First-principles data

K2Se5 [C2/m] | r2SCAN+rVV10 | mass density 3.99 g cm⁻³ | formation energy ΔEcp relative to the most competing phases -13 meV atom⁻¹ | crystal binding energy relative to isolated atoms 2.89 eV atom⁻¹
Li2BaNd2Sc2Te6 [R-3m, #166] | r2SCAN | mass density 5.67 g cm⁻³ | formation energy ΔEcp relative to the most competing phases 53 meV atom⁻¹ | N(EF) 0.37 per eV per atom
BaLu2S4 [Pnma, #62] | r2SCAN | mass density 5.93 g cm⁻³ | formation energy ΔEcp relative to the most competing phases -76 meV atom⁻¹ | crystal binding energy relative to isolated atoms 5.65 eV atom⁻¹; vs observed: density 5.99 g/cm³ (CaFe2O4 type, X-ray density)
CaCrP2O7 [P-1, #2] | r2SCAN+U | mass density 3.37 g cm⁻³ | formation energy ΔEcp relative to the most competing phases 15 meV atom⁻¹
Cs4Cu6O5 [P-62c, #190] | r2SCAN+U | mass density 5.11 g cm⁻³ | formation energy ΔEcp relative to the most competing phases 34 meV atom⁻¹
Sr4La4Al6WSiO24 [P4mm, #99] | r2SCAN | mass density 6.28 g cm⁻³ | formation energy ΔEcp relative to the most competing phases 46 meV atom⁻¹ | crystal binding energy relative to isolated atoms 6.49 eV atom⁻¹
RbCuF3 [I4/mcm] | r2SCAN | mass density 4.81 g cm⁻³ | formation energy ΔEcp relative to the most competing phases -47 meV atom⁻¹ | crystal binding energy relative to isolated atoms 3.84 eV atom⁻¹
Gd2ReMnB4 [P21/m, #11] | r2SCAN | mass density 9.68 g cm⁻³ | formation energy ΔEcp relative to the most competing phases 28 meV atom⁻¹ | crystal binding energy relative to isolated atoms 5.91 eV atom⁻¹ | N(EF) 0.42 per eV per atom
DyTiO2N [Pna21, #33] | MS2 | mass density 7.52 g cm⁻³
MoZnGa2 [I4/mmm] | OFR2 | mass density 8.67 g cm⁻³ | N(EF) 0.10 per eV per atom
MoSiC2 [R3m, #160] | r2SCAN | mass density 5.94 g cm⁻³ | formation energy ΔEcp relative to the most competing phases 376 meV atom⁻¹ | crystal binding energy relative to isolated atoms 6.23 eV atom⁻¹
Ba2Os3IrB3C [Pmm2, #25] | r2SCAN | mass density 10.03 g cm⁻³ | crystal binding energy relative to isolated atoms 6.40 eV atom⁻¹ | N(EF) 0.518 per eV per atom
Bi2O5 [C2/c, #15] | r2SCAN+rVV10 | mass density 8.90 g cm⁻³ | crystal binding energy relative to isolated atoms 3.57 eV atom⁻¹ | N(EF) 0.036 per eV per atom
Sr2AgHg2(AsO4)3 [I41/acd, #142] | r2SCAN | mass density 6.49 g cm⁻³ | formation energy ΔEcp relative to the most competing phases 32 meV atom⁻¹ | crystal binding energy relative to isolated atoms 4.07 eV atom⁻¹
TmZr2Pt2AgSn3 [P3m1, #156] | r2SCAN+rVV10 | mass density 10.04 g cm⁻³ | formation energy ΔEcp relative to the most competing phases 39 meV atom⁻¹
LaSiN2H [Pca21, #29] | PBEsol | mass density 5.34 g cm⁻³ | formation energy ΔEcp relative to the most competing phases -8 meV atom⁻¹